Q: What does r2SCAN+rVV10 give for the etch step (*N)2(*NH)SiCl + H2O(g) → (*N)2SiCl(OH)···*NH2 (H2O adding across the Si-N back bond (to *NH)) on β-Si3N4(0001) with Cl and NH coverages of 6.0 and 6.0 nm⁻² (1.50 nm² cell)?
A: The Si-O distance at the transition state (a bond that the reaction forms) is 1.88 Å, the N-H distance at the transition state (a bond that the reaction forms) is 1.24 Å, the O-H distance at the transition state (a bond that the reaction breaks) is 1.22 Å and the lower bound on the transition state's imaginary frequency is 1010 cm-1.

Q: What does r2SCAN+rVV10 give for the reaction O-Si(SiCl3)Cl2* + H2O + NH3 → O-Si(SiCl3)Cl(OH)* + NH3·HCl (co-reactant's ligand exchange; following O-H* + Si2Cl6 → O-Si(SiCl3)Cl2* + HCl; the grafted Si is bonded to one O of the surface; SiCl3 = trichlorosilyl) on (101) surface of α-cristobalite SiO2 with 4.9 Q³ silanols per nm² (1.63 nm² cell)?
A: The Si-O distance at the transition state (a bond that the reaction forms) is 2.33 Å, the O-H distance at the transition state (a bond that the reaction breaks) is 1.02 Å and the Si-Cl distance at the transition state (a bond that the reaction breaks) is 2.07 Å.